Computed values

With r²SCAN+rVV10, we obtain for a neutral Mg atom on Al's site in clean AlN(11-20) surface (1.07 nm² cell) (remark: a state is metallic, and so sensitive to the k-mesh) a mean length of the Mg atom's bonds to the host (in the third atomic layer) of 2.05 Å.